First-principles data

Within HSE06 on r2SCAN+rVV10 geometries, polar orthorhombic HfO$_{2}$ (space group Pca2₁) ((111) thin film, +3% biaxial misfit strain, collective polarization reversal passing through the tetragonal structure) (remark: the tetragonal structure is no minimum here, so the path may pass by others) is found to have a calculated bandgap energy (at the transition state) of 6.39 eV.
Within optB88-vdW//rev-vdW-DF2, the reaction Al(CH3CH(CH2)CH3)2(EtCp)* → Al(CH3CH(CH2)CH3)2* + (EtCp)* on Al-terminated RuAl(100) (remark: the same calculation in rev-vdW-DF2 missed its lab check; no saddle, and the path may rise further; the top lies below the separated reactants or products) is found to have a barrier along the proposed path, relative to the adsorbed reactant of 0.05 eV and an energy of the highest point on the proposed path relative to the gas-phase reactant of -2.07 eV.
gaseous RhO(OH)2 (name: dihydroxooxorhodium) was studied in ωB97M-V//ωB97X-D3(BJ) (remark: a ground state's spin is unsure), where its E(cation, optimized) − E(cation, neutral geometry) equals -0.12 eV and its change in anion energy upon geometry optimization from the neutral structure equals -0.25 eV.
Within r2SCAN, an O atom (neighbours Ga at 1.85 Å (which has 4 O), In at 2.12 Å (5 O), In at 2.15 Å (5 O); 3.6 Å from the defect) at an O vacancy (charge 0; the missing O was bonded to 3 In and 1 Ga; nearest metals Ga at 1.4 Å, In at 1.9 Å, In at 2.2 Å, In at 2.6 Å and Ga at 3.4 Å) in InGaZnO$_{4}$ in the amorphous state (remark: not checked against measurements; a learned potential made the glass; with the core hole its sign may differ) is found to have an initial-state O 1s core-level binding energy shift relative to the O average in the defect-free film of -0.07 eV and a change in the atom's initial-state O 1s binding energy on introducing the defect of -0.53 eV.
a shorted capacitor of polar (Pca21) Hf0.5Zr0.5O2 (001) between Mo(110) electrodes (8 cation planes thick, ordered alloy, bcc Mo strained to fit the film, abrupt single-domain model, polarization counted from cubic fluorite, with 1/2 N added for each outermost cation at its top interface, polarized toward the top interface, planes counted from the interface that the polarization points away from) was studied in r2SCAN+rVV10 (remark: not checked against measurements), where its DOS at the Fermi level in cation layer 1 equals 0.083 per eV per cation, its DOS at the Fermi level in cation layer 2 equals 0.0044 per eV per cation, its DOS at the Fermi level in cation layer 3 equals 0.00024 per eV per cation, its DOS at the Fermi level in cation layer 4 equals 2e-05 per eV per cation, its DOS at the Fermi level in cation layer 5 equals 3.5e-05 per eV per cation and its DOS at the Fermi level in cation layer 6 equals 0.00046 per eV per cation.
An I substitutional in diamond cubic silicon (defect charge of +1) was studied in PBEsol (partly with r2SCAN force constants) + T-matrix (remark: not checked against measurements; rough, as its electronic state depends on the k-points), where its ν$_{res}$ for phonon scattering equals 1.9 THz.
β-Ga$_{2}$O$_{3}$ (C2/m) containing H_O defects at 9.5×10²⁰ cm⁻³ (1.67% of all O sites) (periodic supercell, dopant charge state q = 0, site next to 3 Ga (1 on tetrahedral sites), undoped r2SCAN cell parameters, site point group m, SOC not included) was studied in HSE06 on r2SCAN geometries (remark: not checked against measurements; another form is close in energy, and other methods may prefer it), where its ΔE$_{V}$ on doping (host-core aligned) equals -0.027 eV, its unfolded weight at the valence band edge E$_{v}$ equals 93 %, its H character at the top of the valence band equals 0.1 %, its CBM energy of the doped crystal relative to the pristine CBM, after alignment at the host cores equals 0.004 eV, its remaining spectral weight at the bottom of the conduction band equals 96 % and its H contribution to the conduction band minimum equals 1.0 %.
Within r2SCAN+rVV10, Pd2 cluster on W(110) (most stable structure located, not reacted with the substrate) (remark: this method missed its lab check; this method wrongly makes the bulk metal magnetic) is found to have a formation energy per metal atom (reference: bulk metal) of -0.64 eV.
wurtzite AlN with 4.17% Mg on the cation sublattice and 4.17% O on the anion sublattice (σ = 0, monodomain, single SQS configuration, Al$_{46}$Mg$_{2}$N$_{46}$O$_{2}$) was studied in r2SCAN (remark: not checked against measurements), where its piezoelectric constant e$_{33}$ equals 1.51 C/m2, its piezoelectric constant e$_{31}$ equals -0.59 C/m2, its piezoelectric constant e$_{15}$ equals -0.31 C/m2 and its e31,f piezoelectric coefficient of a substrate-clamped film equals -1.03 C/m2.
Within r2SCAN, an In atom (neighbours O at 2.08, 2.12, 2.12, 2.13 and 2.25 Å; nearest metal In at 3.20 Å; 4.37 Å from the defect) at an O vacancy (charge +1; the missing O was bonded to 3 In; nearest metals In at 2.2 Å, In at 2.2 Å, In at 2.4 Å, Zn at 3.2 Å and Zn at 3.4 Å) in amorphous In-Zn oxide (In:Zn = 1:1) (remark: not checked against measurements; a learned potential made the glass; it may ionize in a larger cell; this method's Ga and In couplings were 30 to 70% too small in two measured radicals; the isotropic part lacks core polarization; this form is never the stable one in HSE06) is found to have a ¹¹⁵In hyperfine tensor average (A$_{xx}$ + A$_{yy}$ + A$_{zz}$)/3 of 100 MHz, a principal hyperfine parameter A$_{ii}$ of ¹¹⁵In (smallest in magnitude) of 96.0 MHz, a second-strongest principal hyperfine coupling to the indium-115 nucleus of 97.0 MHz and a principal value of A(¹¹⁵In) with the largest magnitude of 105 MHz.
Within r2SCAN ΔSCF on r2SCAN+rVV10 geometries, a C atom (in C3H10N, which has no bond to the surface; bonded to 3 H and N) of reacted HNEtMe (turned into C3H10N (with H from the slab, with no bond to the surface)) on amorphous SiO$_{2}$ with 4.1 OH groups/nm² (coverage 0.69 × 10¹⁴ cm⁻²) (remark: not checked against measurements; one small patch, and a learned potential made the glass; the surface is metastable, as it has a lower form; other products may be lower) is found to have a core-level C 1s binding-energy shift (relative to C bonded to 3 H and N in gaseous HNEtMe) of 1.08 eV, an initial-state part of the C 1s shift (relative to C bonded to 3 H and N in gaseous HNEtMe) of 1.69 eV and a final-state (screening) part of the C 1s shift (relative to C bonded to 3 H and N in gaseous HNEtMe) of -0.61 eV.
Ti on Si's site next to interstitial H in β-Si3N4 (space group P63/m) (charge -2, Cs symmetry) was studied in PBEsol at r2SCAN's lattice, where its H–Si separation averaged over 2 neighbours of the defect's hydrogen atom (84-site supercell, single-k-point sampling) equals 1.762 Å.
Within transition-state theory on RPBE//r2SCAN+rVV10, the reaction Si2H6(g) + H* → SiH3* + SiH4(g) (exchange with a surface group; the two bonds swap partners) at a surface Ge atom on Ge(001)-(2×1)-H surface (2.56 nm² simulation cell) (remark: not checked against measurements) is found to have a log10(rate/s⁻¹) per free site from the gas at 1 Torr, 300 °C of -19.1, a log10(rate/s⁻¹) per free site from the gas at 1 Torr, 400 °C of -15.8 and a log10(rate/s⁻¹) per free site from the gas at 1 Torr, 500 °C of -13.3.
Within rev-vdW-DF2, cyclo[C(CH$_{2}$CH$_{3}$)(SiH$_{2}$)CHCHCHCH]* decomposition to adsorbed ethylcyclopentadienyl and SiH$_{2}$* over Si-terminated CoSi$_{2}$(111) (remark: this method missed its lab check) is found to have an activation energy from the adsorbed reactant of 0.45 eV.
Within HSE06 ΔSCF on r2SCAN geometries, a hydroxyl's O at interstitial H (charge -1; with two electrons trapped on metals) in a-In–Ga–Zn–O with cation ratio In:Ga:Zn = 3:1:1 (remark: a learned potential made the glass; without the cell's charged background, about 0.2 eV higher per unit of positive charge; most sites may ionize in a larger cell; most sites include a lasting rearrangement of the glass; most sites are probably less stable than at charge +1) is found to have a mean O 1s core-level binding-energy shift over 15 sites (relative to the O mean in the defect-free film) of 1.17 eV, an O 1s core-level binding energy shift relative to the O average in the defect-free film (minimum over 15 sites) of 0.48 eV, an O 1s chemical shift with respect to the average O 1s binding energy in the defect-free film, highest of 15 sites of 1.76 eV, a ΔE$_{B}$(O 1s) relative to the O average in the defect-free film (mean of the 5 sites coordinated to 2 In) of 1.03 eV and an average O 1s BE shift for the 3 sites with 2 In and 1 Zn nearest neighbors (vs. the O mean in the defect-free film) of 0.90 eV.
an isolated system of one neutral potassium atom and one neutral tin atom (lowest electronic state found, relative to the separated-atom limit) was studied in scalar-relativistic LDA (remark: not checked against measurements), where its E$_{int}$ at R = 0.6 Å equals 982.7 eV, its E$_{int}$ at R = 0.7 Å equals 577.8 eV, its E$_{int}$ at R = 0.8 Å equals 355.1 eV, its E$_{int}$ at R = 0.9 Å equals 229.9 eV, its E$_{int}$ at R = 1 Å equals 154.1 eV and its E$_{int}$ at R = 1.1 Å equals 105.4 eV.
Within r2SCAN, HfO$_{2}$:Ti (Pca2₁, Ti on 6.25% of cation sites) (σ = 0, single SQS configuration, Hf$_{30}$Ti$_{2}$O$_{64}$) (remark: not checked against measurements) is found to have a B$_{VRH}$ of 195 GPa and a shear modulus G (VRH) of 112 GPa.
Within RPBE//rev-vdW-DF2, dissociation of adsorbed CH$_{3}$CHCH$_{2}$ into CH$_{3}$CHCH* and H* on Si-terminated TaSi$_{2}$(10$\bar{1}$2) is found to have an activation energy from the adsorbed reactant of 0.75 eV and an apparent activation barrier, referenced to the gas-phase reactant of 0.60 eV.
The reaction Mg-O + H2O → Mg-OH + H-O of one molecule with one Mg-O bond in MgAl$_{2}$O$_{4}$ in the amorphous state (one representative site: d(Mg–O) = 2.08 Å, attacked Mg neighbors 5 O, leaving O neighbors 1 Al + 3 Mg, ∠Mg–O–X = 89°, 109°, 128° from this bond) was studied in rev-vdW-DF2 on r2SCAN+rVV10 geometries (remark: the same calculation in r2SCAN+rVV10 missed its lab check on reaction energies; a learned potential made the glass; other bonds change too; the search is unsure in glasses with a metal), where its overall reaction energy from the free gas molecule and guest-free glass to the product (negative if downhill) equals 1.01 eV.
Within ωB97X-D3(BJ), gaseous InF3(OMe2) (name: (dimethyl ether)trifluoroindium) is found to have a q$_{Hirshfeld}$(In) of 0.80 e, a charge on each fluorine atom by Hirshfeld partitioning of -0.36 e and a Hirshfeld charge on the dimethyl ether ligand of 0.29 e.
Within ωB97M-V/SMD//B3LYP-D4, the first intermediate in the aqueous cleavage of the Si-O bond of Si(OH)3-OSi(OH)3 (a cluster model of SiO2) by acetic acid (3 further explicit waters, etchant at 1 mol/L, associative path; at this point: adduct) is found to have a Wiberg bond index of the Si–O bond to the leaving group of 0.65, an IAO charge on the central Si atom of 1.87 e and a leaving-oxygen IAO charge of -1.02 e.
An O atom (bonded to 3 Ga; 3.70 Å from the defect) at an O vacancy (charge +2; the missing O was bonded to 2 Ga and 1 Zn; nearest metals Ga at 1.9 Å, Ga at 2.0 Å, Zn at 2.2 Å, Zn at 3.1 Å and Ga at 3.2 Å) in amorphous GaZnO_x (Ga/Zn = 1/1) was studied in HSE06 on r2SCAN geometries (remark: such values missed their lab check; a learned potential made the glass), where its ¹⁷O quadrupolar coupling constant C_Q equals 6.13 MHz.
gaseous ClO2F⁻ (doublet, much stretched, anion of: fluorodioxochlorine) was studied in ωB97X-D3(BJ), where its harmonic frequency 1 of 6 (lowest to highest) equals 16 cm-1, its harmonic frequency 2 of 6 (lowest to highest) equals 107 cm-1, its harmonic frequency 3 of 6 (lowest to highest) equals 265 cm-1, its harmonic frequency 4 of 6 (lowest to highest) equals 486 cm-1, its harmonic frequency 5 of 6 (lowest to highest) equals 1004 cm-1 and its harmonic frequency 6 of 6 (lowest to highest) equals 1124 cm-1.
A defect pair of a C-on-O substitution and a La-on-Al substitution in α-aluminum oxide (space group R$\bar{3}$c) (charge 0, C1 symmetry, local vibrational mode: the 2nd highest of 2, mainly a stretch of Al-C) was studied in r2SCAN (remark: its lab check passed, but had no case like this; may lie within the host's longitudinal optical band), where its harmonic frequency equals 891 cm-1.